Within r2SCAN meta-GGA, LiNbRhIn in #216 is found to have a unit-cell edge length a of 6.315 Å, a theoretical density of 8.378 g/cm³ and an average nearest-neighbour interatomic distance of 2.734 Å. Within r2SCAN meta-GGA, Mg2In3GaO8 in R-3m (-2.4% biaxial strain in the (11-20) plane) is found to have an out-of-plane strain ε_⊥ for the (11-20) orientation of 2.116 %. Within HSE06 hybrid DFT, SnGe3Se3Te in #6 ((001)-plane biaxial strain: -2.4%) is found to have a calculated band gap of 0.5 eV. L11 PtAg was studied in r2SCAN meta-GGA, where its theoretical density equals 15.70 g/cm³, its average nearest-neighbour interatomic distance equals 2.794 Å, its unit-cell edge length a equals 2.794 Å, its c lattice constant equals 14.22 Å and its average nearest-neighbor distance at the 12-coordinate Ag site equals 2.830 Å. LiSrCuClF5 in #1 was studied in SevenNet-0 (machine-learned potential), where its V/N equals 15 Å³/atom. CdInSbS in #160 was studied in r2SCAN meta-GGA (remark: without LO-TO splitting), where its highest-frequency Γ mode without LO–TO splitting equals 268 cm^-1. Within HSE06 hybrid DFT, ScBiV2O8 in #119 is found to have a calculated band gap of 3.4 eV. NiAuSn in #139 (+0.75% [100] uniaxial strain) was studied in SevenNet-0 (machine-learned potential) (remark: without LO-TO splitting), where its highest-frequency Γ mode without LO–TO splitting equals 179 cm^-1. Within PBEsol+DMFT, CaRuSi2 in #123 is found to have a largest lasting magnetic moment of any d shell in the paramagnetic regime of 0.209 Bohr magnetons, a maximum instantaneous local moment of a d shell of 1.434 Bohr magnetons and a m*/m_band of 1.187. Within r2SCAN-L, V2SiSb3 in #115 (using the Ti2SiSb3 cell parameters) is found to have an average DOS within approximately ±0.2 eV of the Fermi level of 0.582 states/eV per atom. Within PBEsol+D3, boron monoselenide (BSe) in #166 ((0001)-plane biaxial strain: +1.6%) is found to have a calculated E_g^dir of 2.550 eV. Within PET-OMat-S (machine-learned potential), BaPt3Si2 in #191 is found to have a Hill shear modulus of 28.57 GPa, a VRH Young's modulus of 79.39 GPa, an elastic stiffness c11 of 141.5 GPa, an elastic stiffness c12 of 87.50 GPa, an elastic stiffness c13 of 121.1 GPa and an elastic stiffness c33 of 184.1 GPa. Within SOGGA11, PbSn5Se6 in #12 (remark: without LO-TO splitting) is found to have a highest-frequency Γ mode without LO–TO splitting of 152 cm^-1. Within rev-vdW-DF2, 3R-LaCuO2 ((0001)-plane biaxial strain: +2.4%) is found to have a strain energy of 10.46 meV per atom and an average of the two in-plane principal stresses (tension taken as positive) of 3.698 GPa. Within DFT (PBEsol), B2NP in #115 (remark: doubtful) is found to have a ⟨ε_∞⟩ of 8.465 and a direction-averaged n(0) of 2.909. Within PBEsol+D3(BJ), Cs2RbKClF3 in #6 is found to have a conduction-band effective mass of 0.42 m_0.